Simulation summary

## In4GaP2Sb3 [R3m], +0.8% biaxial strain in the (0001) plane
PET-OMat-S (machine-learned potential) results
remark: without LO-TO splitting
highest Γ-point phonon frequency: 290 cm^-1

## ordered CsSbS0.5Te1.5 [P1]
r2SCAN results
me*: 0.89 mₑ